Computed values

* Sc4BSe3 (space group R-3m): DFT (r2SCAN) G-modulus 47 GPa, elastic modulus 117 GPa
* RhSbSe (space group P2_13): r2SCAN+rVV10 G-modulus 77 GPa, elastic modulus 193 GPa
* ZrTa3C4 (space group C2/m): DFT (r2SCAN) G-modulus 220 GPa, elastic modulus 534 GPa
* RbInTe (space group P6_3mc): r2SCAN+rVV10 G-modulus 8 GPa, elastic modulus 20 GPa
* In2SiS3 (space group P-1): r2SCAN+rVV10 G-modulus 9 GPa, elastic modulus 23 GPa
* ζ-dimanganese nitride: DFT (r2SCAN) G-modulus 86 GPa, elastic modulus 205 GPa
* Hf2NbC2 (space group C2/c): DFT (r2SCAN) G-modulus 132 GPa, elastic modulus 323 GPa
* Rb3TlAu6Se5 (space group P31m): r2SCAN+rVV10 G-modulus 7 GPa, elastic modulus 18 GPa